According to r2SCAN, a Ga atom (bonded to 4 O; 3.65 Å from the defect) at an O vacancy (charge 0; the missing O was bonded to 1 In and 2 Ga; nearest metals Ga at 1.5 Å, Ga at 1.7 Å, In at 2.2 Å, Ga at 3.5 Å and Ga at 3.6 Å) in indium gallium oxide (amorphous, 1 In per 5 Ga) (remark: such values missed their lab check; a learned potential made the glass) has a ⁷¹Ga quadrupolar coupling constant C_Q of -9.1 MHz and an EFG asymmetry parameter η of 0.86.